Computed values

Within harmonic transition-state theory on rev-vdW-DF2, the reaction H2* → 2 H* on Ir(111) precovered with 2.5 (MeCp) per nm² (1.61 nm² cell) (remark: this method missed its lab check on clean surfaces' barriers; the saddle is mainly another motion than the bond's breaking) is found to have a log10(kf/s⁻¹) at 200 °C of 7.1, a log10(kf/s⁻¹) at 300 °C of 7.7, a log10(kf/s⁻¹) at 400 °C of 8.2, a 300 °C reverse rate constant per site at unit coverages, log10(k/s⁻¹) of 3.8 and a log10 of the reactive sticking coefficient at 300 °C, neglecting site blocking by the layer of -4.0.
Within r2SCAN+rVV10, wz-Al0.67Sc0.33N with a cation-site La concentration of 8.33% ((0001)-oriented film at +2% biaxial strain, single Al28Sc16La4N48 special quasirandom structure) is found to have an average Bader charge of Al of 2.48 e, an average Bader charge of Sc of 1.88 e, an average Bader charge of La of 1.80 e and an average Bader charge of N of -2.23 e.
An O atom (bonded to 3 Ga at 1.87 to 1.93 Å) in indium gallium oxide (amorphous, 3 In per 1 Ga) (sample 2, generated by quenching, no defect introduced) was studied in HSE06 on r2SCAN geometries (remark: such values missed their lab check; a learned potential made the glass), where its C_Q (e²qQ/h) of ¹⁷O equals 7.50 MHz.
Within CCSD(T)//ωB97X-D3(BJ), the gas-phase ion-pair formation e⁻ + In(allyl)2 → In(allyl)⁺ + allyl⁻ + e⁻ (remark: not checked against measurements) is found to have an Eth (thermochemical, 0 K) of 6.78 eV.
MoOCl4 adsorbed on a full inhibitor layer of bis(dimethylamino)dimethylsilane (bound by SiMe2(NMe2)2 → SiC4H12N* + C2H6N*; 1.3 per nm²), less one molecule per cell, on bare W(110) (1.48 nm² cell) was studied in rev-vdW-DF2//r2SCAN+rVV10 (remark: not checked against measurements; its electronic state is in doubt), where its energy of molecular adsorption, with negative values meaning bound equals -5.38 eV.
The reaction OH* + triazole → C2H2N3* + H2O (triazole = 1,2,4-triazole) on amorphous HfO2 surface with an OH density of 6.7 nm⁻² (1.19 nm² of surface per supercell) was studied in HSE06-D3(BJ)//r2SCAN+rVV10 (remark: not checked against measurements; one patch of a glass that a learned potential made), where its reaction energy with the products still adsorbed, referenced to the separated reactants equals -0.89 eV, its ΔE_rxn (separated reactants → separated products) equals -0.21 eV and its desorption energy E_des of the gas-phase product equals 0.67 eV.
Within r2SCAN+rVV10, the reaction [C4H7O]* + Mo(PhEt)2 → [C4H7O]Mo(PhEt)* + PhEt (Mo(PhEt)2 = bis(ethylbenzene)molybdenum) at a full inhibitor layer of butanal (bound by butanal → C4H7O* + ½ H2; 5.6 per nm²) on TiN (100), bare (1.78 nm² of surface per supercell) (remark: not checked against measurements; a higher saddle may lie on the way; from a constrained structure, not a true saddle) is found to have a transition-state energy referenced to the reactants at infinite separation of 4.05 eV.
Within r2SCAN molecular dynamics, one impact of a neutral 25 eV Ar atom on rearranged form of amorphous Si3N4 with F and NH (incident along the normal, aimed at a point 0.1 Å from the middle of the widest gap between the top atoms, on a line that passes 0.24 Å from H 1.7 Å below the top and 0.37 Å from N 2.5 Å below the top, slab at 0 K, depths below the host's highest atom, negative above it) (remark: the total energy wasn't well conserved; one trajectory, not a mean; a learned potential made the glass) is found to have a potential energy change at 41.4 fs of 13.61 eV, a potential energy change at 57.8 fs of 16.56 eV, a potential energy change at 97.6 fs of 11.49 eV, a potential energy change at 144.1 fs of 10.88 eV, a potential energy change at 184.5 fs of 7.58 eV and a potential energy change at 224 fs of 6.94 eV.
a short-circuited SrIrO3/BaTiO3/SrIrO3 (001) capacitor with a tetragonal P4mm film and IrO2-terminated electrodes (tFE = 17 cation layers, BaO-terminated, cubic perovskite SrIrO3 strained to the FE lattice, sharp interfaces, single domain) was studied in PBEsol with a finer k-mesh on r2SCAN+rVV10 geometries (remark: the same calculation in r2SCAN+rVV10 missed its lab check; a band edge is near the Fermi level in r2SCAN+rVV10, so carriers may spill into the film; includes any change in the interface's bonding), where its Φn(P away from electrode) − Φn(P toward electrode) equals 0.70 eV.
Within RPBE ΔSCF on r2SCAN+rVV10 geometries, a Ti atom (in Br3Ti; bonded to 3 Br, and to Ru and 2 Al of the surface) of reacted TiBr4 (split into Br3Ti (on Al and Ru) and Br (on Ru)) on clean RuAl(110) slab (θ = 1.00 nm⁻²) (remark: not checked against measurements; other products may be lower; less sure for a transition metal in a compound) is found to have a XPS chemical shift of Ti 2p3/2 vs. Ti bonded to 4 Br in TiBr4(g) (adsorbate-free surface work function added) of -4.65 eV.
An O atom (neighbours Ga at 1.89 Å (which has 4 O), Zn at 2.04 Å (4 O), In at 2.13 Å (6 O), In at 2.44 Å (6 O)) in amorphous In-Ga-Zn oxide (In:Ga:Zn = 5:1:6) (defect-free, quenched sample 1) was studied in r2SCAN ΔSCF (remark: not checked against measurements; a learned potential made the glass), where its O 1s chemical shift in binding energy, referenced to the average of all O sites in the defect-free film equals 0.46 eV.
A defect pair of substitutional B on the Si site and an O interstitial defect in 4H-silicon carbide (4H polytype, charge 0, spin 1/2, on the hexagonal site of Si, about C1 symmetry, nucleus: Si with 4 C at 1.82 to 1.89 Å, 1.82 Å from the atom with the most spin, mean of 2 alike) was studied in DD-PBE0 on HSE06 geometries, where its net spin within the atom's Voronoi cell equals 0.016 electrons.
Within transition-state theory on optB88-vdW//r2SCAN+rVV10, the reaction O-H* + HfCl4 → O-HfCl3* + HCl at a full inhibitor layer of butyl(dimethylamino)dimethylsilane (bound by SiMe2(nBu)(NMe2) + H* → SiC6H15* + C2H7N; 2.1 per nm²), less one molecule per cell, on amorphous SiO2 surface with an OH density of 4.1 nm⁻² (1.45 nm² supercell, gas pressure 10 Pa) (remark: not checked against measurements; one patch of a glass that a learned potential made; the slab has a lower form; with estimated vibrations) is found to have a log10 of the site-normalised net rate (s⁻¹) at 150 °C, parallel reactions not considered of 4.1, a log10 of the site-normalised net rate (s⁻¹) at 250 °C, parallel reactions not considered of 3.9 and a log10 of the site-normalised net rate (s⁻¹) at 350 °C, parallel reactions not considered of 3.4.
Within r2SCAN+rVV10, the reaction Si-Si + H2 → Si-H + H-Si of one molecule with one Si-Si bond in hydrogenated amorphous SiC with 42 atomic percent hydrogen (simulated as Si40C44H60) (at one 2.4 Å bond picked as typical, with the attacked Si bonded to 3 C and 1 Si, and the leaving Si to 1 H, 1 C and 2 Si at angles of 106°, 107° and 115° to the bond) (remark: the glass is a bond-switching model) is found to have a calculated band gap at Γ of the host cell before the molecule is added of 3.16 eV, a calculated HOMO–LUMO gap of the reactant-complex cell at Γ of 3.16 eV and a calculated supercell band gap at Γ in the product state of 3.10 eV.
Within RPBE//r2SCAN+rVV10, the reaction Al* + 3 F* + HCOOH(g) → AlF2(HCOO)(g) + HF(g) at the added Al atom (originally bonded to 5 F) on α-AlF3(01-12) plus one AlF3 unit (periodic surface cell, 1.92 nm² in area) (remark: r2SCAN+rVV10 missed its lab check on which materials etch) is found to have an overall reaction energy per removed atom of 1.64 eV.
An O atom (neighbours Zn at 2.05 Å (which has 4 O), In at 2.16 Å (5 O), In at 2.32 Å (5 O), In at 2.32 Å (5 O)) in non-crystalline In–Ga–Zn oxide with [In]:[Ga]:[Zn] = 2:1:2 (sample 1, generated by quenching, no defect introduced) was studied in HSE06 ΔSCF on r2SCAN geometries (remark: not checked against measurements; a learned potential made the glass), where its O 1s chemical shift in binding energy, referenced to the average of all O sites in the defect-free film equals -0.56 eV.
Carbon displaced off-center from the molybdenum lattice site in cubic trimolybdenum silicide in Pm-3n was studied in RPBE + defect scattering theory (remark: not checked against measurements), where its residual resistivity per atomic percent in the dilute limit equals 16.3 μΩ cm per at.%.
Within PBE0-D3(BJ) on r2SCAN+rVV10 geometries, one N2 molecule in amorphous organosilicate dielectric (SiCOH) containing one -CH3 group per silicon atom (simulated as Si22C22O33H66) (at the bottleneck in one periodic cell, closest contact 2.44 Å between N of the gas and H of the glass, opening centred 1.94 Å from the nearest atom of the undisturbed structure) (remark: not checked against measurements; the glass is a bond-switching model; what the saddle joins is unconfirmed; a lower path may be missing; the top is approximate, as no saddle converged) is found to have an activation energy of permeability (peak of the lowest-barrier path across the glass, gas-phase reference) of 0.25 eV and an ETS − E_min for diffusion (TS: highest point of the easiest path through the glass, min: lowest-energy site) of 0.46 eV.
Within RPBE//r2SCAN+rVV10, the reaction Cl* → Cl(g) (desorption of a radical) at a surface As atom on β2 phase of the otherwise clean GaAs(001)-(2×4) surface (a neighbouring As bears nothing, the dimer is a top one, 2.55 nm² cell) (remark: not checked against measurements) is found to have a desorption energy of 1.59 eV.
An O atom (neighbours Ga at 1.85 Å (which has 5 O), In at 2.14 Å (6 O), In at 2.24 Å (6 O)) in amorphous InGaZnO4 (defect-free, melt-quenched sample 2, broadened by 1 eV, energy scale aligned to the experimental peak of ZnO) was studied in r2SCAN with half a core hole (remark: such values missed their lab check; a learned potential made the glass), where its photon energy at which the O K-edge absorption cross section first reaches 0.25 Mb equals 531.41 eV, its centre of gravity of the oxygen K-edge X-ray absorption spectrum over 528–548 eV equals 538.62 eV, its location of the 1st of 6 maxima in the O K-edge absorption cross-section equals 533.5 eV, its energy of the 2nd of 6 peaks in the O K-edge XANES equals 535.8 eV, its energy position of peak 3 of 6 in the O K-edge absorption spectrum equals 538.0 eV and its energy position of peak 4 of 6 in the O K-edge X-ray absorption near-edge structure equals 540.2 eV.
the displacement of 3 H2O from [Hf(OH)2(H2O)6]²⁺(aq) by C2H5NO2(aq) to form [Hf(C2H5NO2)(OH)2(H2O)3]²⁺(aq) (ligand, in any protonation state: glycinate) was studied in PBE0-D3(BJ)/SMD//B3LYP-D4 with 12 explicit outer waters (remark: not checked against measurements, and ωB97M-V/SMD's mean absolute error on binding constants is 1.8 log units), where its log10(Keq) at T = 25 °C equals 7.4.
Within optB88-vdW//rev-vdW-DF2, the reaction Ru(Me-amd)2(CO)* → Ru(Me-amd)2* + CO* on Ru(0001) (Me-amd: N,N'-dimethylacetamidinate) (remark: this method puts whole depositions too far uphill) is found to have a reaction energy E_rxn, non-interacting separate adsorbates of -0.13 eV.
polar orthorhombic (Pca21) HfO2 with Gd on 6.25% of the cation sites, Ti on 3.12% of the cation sites and compensating vacancies on 1.56% of the O sites (stress-free, one quasi-random Hf29Gd2TiO63 cell) was studied in DFT (LDA), where its mean static relative permittivity at constant strain equals 22.5, its static dielectric constant along the long a axis at fixed strain equals 19.5, its static dielectric constant along b at fixed strain equals 24.0 and its εcc(0) at fixed strain, c being the polar axis equals 24.1.
Within CCSD(T)//ωB97X-D3(BJ), the gas-phase dissociative ionization e⁻ + CHF2Br → CHF2⁺ + Br + 2 e⁻ is found to have an Eth (thermochemical, 0 K) of 11.60 eV.